Computed values

F-43m SiGe containing 3.7×10²⁰ cm⁻³ of Sb_Ge defects (1.56% of Ge sites), ordered alloy, periodic array of neutral dopants, at the undoped r2SCAN lattice, no spin-orbit coupling by LAK on r2SCAN geometries (remark: not checked against measurements) -> root-mean-square matrix element for electron scattering by dopants, multiplied by the cell volume, at wavevector transfer 0.57 Å⁻¹ and 0.04 eV from the band edge 6 eV Å³
H$_{3}$O⁺-assisted hydrolysis of Hf(OH)$_{3}$–OHf(OH)$_{3}$ (a cluster mimicking HfO$_{2}$) at the Hf–O bond in water, no further explicit waters, etchant at 1 mol/L, hydrolysis by ωB97M-V/SMD//B3LYP-D4 (remark: this method missed its lab check; the metal has fewer neighbors than in many solids, so may react far more easily than its film; the metal may hold too few waters; with so few waters the separated reactants lie too high, so the etchant seems too reactive; ωB97M-V's barriers on metals are below measured ones; forms with a further bridge, which can be much lower, were left out) -> Gibbs energy of activation at 25 °C taken as the largest increase from the reactants or any preceding minimum 67.0 kJ/mol, log10(k$_{Eyring}$/s⁻¹) per bond at 25 °C with 1 mol/L etchant 1.1